DFT results

Calculations on Br-substituted a-InGaZnO4 (initially bare, 0.9 O nm⁻² replaced, 2 Br for each) (A = 1.16 nm² per surface cell) with r2SCAN+rVV10 (remark: from a provisional projection; one patch of a glass that a learned potential made) yield an average Br–Zn ICOHP of added Br bonded to 3 Zn of -1.29 eV and a mean ICOBI per Br–Zn bond, added Br with 3 Zn neighbours of 0.21. With r2SCAN+rVV10, we obtain for initially bare wurtzite ZnO(10-10) with 3.0 O/nm² each replaced by 2 Br (A = 1.34 nm² per surface cell) (remark: a rebuilt layer, which a real surface needn't reach; from a provisional projection) an average Br–Zn ICOHP of added Br bonded to 2 Zn of -1.68 eV and a mean ICOBI per Br–Zn bond, added Br with 2 Zn neighbours of 0.29.